DFT results

Task: estimate the rev-vdW-DF2 result for an ordered monolayer of the phosphonic acid C11H26NO3P (R-PO(OH)2 → RPO3H* + ½ H2, R = 11-aminoundecyl) on (111) face of bare aluminum (4.84 molecules per nm², 1 per cell) (remark: this kind of calculation missed its lab check; such tilts were far too large).
Answer: tail tilt angle θ from the surface normal 35 deg